Calculations on the (101) surface plane of tetragonal MoCuAl4 (space group P4/mmm) (6.7 Å thick film) with GGA-PBEsol (remark: doubtful: the cells may differ in a second way, such as a distortion that only some of them made, so their differences needn't come from the stated change) yield a DOS near EF (about ±0.2 eV) of 0.526 states/eV per atom.